titanium indium sulfide (Ti₃InS₆) (No. 164), neutral vacancy on the titanium sublattice (V_{Ti}) (site 2 of 2), 30-atom cell; r2SCAN+rVV10; density of electronic states g(E) within roughly 0.4 eV on either side of the Fermi level 0.270 states/eV per atom